DFT results

rev-vdW-DF2 gives the band of the symmetric C-H stretch of CH3 bonded to N (3 modes per cell) at the reacting site after the step O-H* + Hf(NEtMe)4 → O-Hf(NEtMe)3* + HNEtMe on Si(100)-(2×1), with one OH and one H on each dimer, and every OH on the same side of the row (1.2 nm² cell) (remark: not checked against measurements; the product may have lower forms) an absolute IR intensity A per cell (E-field perpendicular to the surface) of 96 km/mol.